Computed values

Q: What does optB88-vdW//rev-vdW-DF2 give for the reaction Ti(N(CH3)2)3(Cp)* → Ti(CH3NCH2)(N(CH3)2)2(Cp)* + H* on Si-terminated C54-TiSi2(111) precovered with 4.4 I per nm² (lateral cell area: 1.82 nm²) (remark: the same calculation in rev-vdW-DF2 missed its lab check on clean surfaces' barriers; it binds differently on the clean surface)?
A: The energy of the transition state less that on the clean surface, both relative to the gas is 0.05 eV.